Simulation summary

formula & space group & system & functional & remark & substitution energy E_sub [eV] \\
\hline
MnAl12 & Im-3 & Bi substituting for Mn, 1 in 4 & SevenNet-l3i5 (machine-learned potential) & - & 4.16 \\
trigonal intermetallic La₃NiAl₅ & P31m & Sn at the Al position (9-fold site), 1 in 15 & BEEF-vdW & doubtful: it includes the strain energy of another functional's geometry & -0.48 \\
rhombohedral intermetallic Ti₂Nb₄Co₇ & R3m & Hf at the Ti position (15-fold site), 1 in 8 & GGA-PBEsol & - & 0.10 \\
tetragonal intermetallic HfPd₉Sn₂ & P4/mmm & Al at the Sn position, 1 in 4 & LDA & doubtful: it includes the strain energy of another functional's geometry & -0.49 \\